{"formula": "MgGa5N6", "sg": "P31m", "xc": "r²SCAN", "ΔHf [eV/atom]": -0.55}